Formula	Case	Functional	Remark	Result
(Mg, Hf)-codoped w-AlN with Mg on 16.7% and Hf on 16.7% of cation sites	(0001) monodomain film, in-plane biaxial strain +1%, a single quasi-random Al32Mg8Hf8N48 configuration	r2SCAN	the same calculation in r2SCAN+rVV10 missed its lab check	d33,f along the film normal 12.63 pm/V
Σ11 (113)[1-10] symmetric tilt grain boundary of CaF2-structured CoSi2 with substitutional Mg on Co sites	solute coverage of 1.07 nm⁻²	PBEsol	not checked against measurements	ΔE_seg, most stable site, referenced to the like site in bulk CoSi2 (negative for binding) -2.46 eV
AlH2(iPr-amd) adsorbed on Cu(111)	iPr-amd: N,N'-diisopropylacetamidinate	RPBE//rev-vdW-DF2	the same calculation in rev-vdW-DF2 missed its lab check; some starts fell apart, so it may be short-lived	adsorption energy E_ads (negative = bound) -0.49 eV; formation energy ΔEf with respect to solid aluminum and gaseous CH4, NH3 and H2 7.45 eV
amorphous phase of In-Ga-Zn-O with 2:1:1 cation stoichiometry	O atom (bonded to 3 In and 1 Ga; 3.33 Å from the defect) at interstitial H (charge -1; as a hydroxyl; nearest metals Ga at 2.5 Å, Ga at 2.6 Å, In at 2.8 Å, Ga at 3.1 Å and Ga at 3.1 Å)	r2SCAN	not checked against measurements; a learned potential made the glass; it may ionize in a larger cell; metals trap two of the electrons, and in HSE06 such forms are almost never as stable as charge +1; includes a lasting rearrangement of the glass; without the cell's charged background, about 0.2 eV higher per unit of positive charge; with the core hole its sign may differ	initial-state chemical shift of the O 1s binding energy from its mean in the defect-free film -0.15 eV; initial-state O 1s core-level binding energy shift relative to the same atom in the defect-free structure 0.00 eV
amorphous TiO2 film surface with an areal OH density of 4.1/nm²	reaction O-H* + Ru(EtCp)2 → O-Ru(EtCp)* + EtCpH (Ru(EtCp)2 = bis(ethylcyclopentadienyl)ruthenium) at a full inhibitor layer of (dimethylamino)trimethylsilane (bound by SiMe3(NMe2) + H* → SiC3H9* + C2H7N; 3.4 per nm²), less one molecule per cell,, surface cell area 1.46 nm²	r2SCAN+rVV10	one patch of a glass that a learned potential made	partial charge of the reacting O atom at the transition state from Bader analysis -1.12 e; partial charge of the reacting H atom at the transition state from Bader analysis 0.43 e; partial charge of the reacting Ru atom at the transition state from Bader analysis 0.79 e; partial charge of the reacting C atom at the transition state from Bader analysis -0.18 e
gaseous Al(NEtMe2)	name: (ethyldimethylamine)aluminium	binary-encounter-Bethe (BEB) theory on Hartree-Fock orbitals with an ωB97M-V threshold	not checked against measurements	maximum total ionisation cross section by electron impact 18.2 Å²; electron energy at the ionization cross section maximum 60 eV
magnesium-doped ZrO2 in the polar Pca2_1 phase, Mg on 3.12% of cation sites with compensating V_O on 1.56% of O sites	(001)-oriented film at +2% biaxial strain, single Zr31MgO63 special quasirandom structure	r2SCAN+rVV10	-	mean Z* of Mg 2.26 e; mean Z* of Zr 5.33 e; mean Z* of O -2.66 e
am-InGaZnO4 with a surface OH concentration of 6.9 per nm²	O atom (bonded to C and Si, and to Ga of the surface) of intact adsorbed Si(OEt)4, at a coverage of 0.86/nm²	HSE06 ΔSCF on r2SCAN+rVV10 geometries	its lab check passed, but had no case like this; one small patch, and a learned potential made the glass; the surface is metastable, as it has a lower form; partly dissociated, with a bond stretched by over 18%; a bond of the surface opens	O 1s binding energy (referenced to the vacuum level of the adsorbate-free surface, calibrated to one measured line) 536.55 eV; O 1s CLS relative to the substrate component 2.01 eV